HSE run on Mn3P (Cmcm), (001) surface, 5.2 Å film (remark: not the ground state) finished: net magnetic moment μ = 3.15 Bohr magnetons per atom
HISS run on CoOsF6 (R-3, no. 148), (11-20) face, 10.4 Å slab finished: net magnetic moment μ = 0.62 Bohr magnetons per atom
BLYP run on VSn2 (P6222, no. 180) finished: net magnetic moment μ = 0.23 Bohr magnetons per atom
r²SCAN run on GdTe2 (P4/nmm, no. 129), (100) face, 6.6 Å slab finished: net magnetic moment μ = 2.36 Bohr magnetons per atom
HISS run on Co2Pt3Ni4 (C2/m, no. 12), (001) face, 11.1 Å slab finished: net magnetic moment μ = 1.06 Bohr magnetons per atom
GGA-PBEsol run on cattierite (CoS2) finished: net magnetic moment μ = 0.28 Bohr magnetons per atom; vs expt.: saturation moment per atom 0.3 μB (pyrite)
HSE run on Mn3B4 (Immm), (100) surface, 4.4 Å film finished: net magnetic moment μ = 1.48 Bohr magnetons per atom
r²SCAN run on Co2AgAl (P-6m2, no. 187), (11-20) face, 6.7 Å slab finished: net magnetic moment μ = 0.88 Bohr magnetons per atom
r²SCAN run on Mn2FePd3Ni3 (R32) (remark: not the ground state) finished: net magnetic moment μ = 1.51 Bohr magnetons per atom
DFT-LDA run on PdNi5 (P-62m, no. 189), (10-10) face, 7.5 Å slab finished: net magnetic moment μ = 0.67 Bohr magnetons per atom
DFT-LDA run on MgMoF6 (C2/m, no. 12) finished: net magnetic moment μ = 0.25 Bohr magnetons per atom
DFT-LDA run on TaMnNiRh5 (Pmmm, no. 47) finished: net magnetic moment μ = 0.39 Bohr magnetons per atom
r²SCAN run on Ti4CrN5 (I4/mmm, no. 139), (110) face, 8.4 Å slab (remark: not the ground state) finished: net magnetic moment μ = 0.27 Bohr magnetons per atom
r²SCAN run on LaCoSb2 (P4/nmm, no. 129), (100) face, 4.3 Å slab finished: net magnetic moment μ = 0.00 Bohr magnetons per atom
HSE run on orthorhombic MnNiGe (Pnma), (010) surface, 3.6 Å film finished: net magnetic moment μ = 1.34 Bohr magnetons per atom
PBEsol+SOC run on rhombohedral DyOF finished: net magnetic moment μ = 1.64 Bohr magnetons per atom
GGA-PBEsol run on UNi2Sn (Fm-3m, no. 225), (110) face, 9.0 Å slab finished: net magnetic moment μ = 0.38 Bohr magnetons per atom
DFT-LDA run on MoMnGaC (P-3m1) finished: net magnetic moment μ = 0.57 Bohr magnetons per atom
WC run on Tl2CrF6 (P-3m1, no. 164), (10-11) face, 10.4 Å slab finished: net magnetic moment μ = 0.22 Bohr magnetons per atom
GGA-PBEsol run on Ni3Ag5 (Cmmm, no. 65) finished: net magnetic moment μ = 0.08 Bohr magnetons per atom
HSE run on CuAlF6 (R-3, no. 148), (11-20) face, 9.7 Å slab finished: net magnetic moment μ = 0.12 Bohr magnetons per atom
PBEsol+U run on CaCu3Si2Ge2O12 (C2/m, no. 12) finished: net magnetic moment μ = 0.05 Bohr magnetons per atom
r²SCAN run on MgLa2IrO6, (010)-oriented film, approximately 8 Å thick, with Se on the outermost O sites finished: net magnetic moment μ = 0.03 Bohr magnetons per atom
r²SCAN+rVV10 run on SrMn2F6 (C2/m, no. 12), (010) face, 4.1 Å slab (remark: not the ground state) finished: net magnetic moment μ = 1.11 Bohr magnetons per atom